Calculated properties

| crystal | symmetry | case | functional | remark | highest Γ-point phonon frequency [1/cm] |
|---|---|---|---|---|---|
| LaNiAl₄Ge₂ | R3̄m | +1% biaxial strain in the (0001) plane | r²SCAN | without LO-TO splitting | 337 |
| La₂Cu | P3̄m1 | - | PET-OMat-S (machine-learned potential) | without LO-TO splitting | 131 |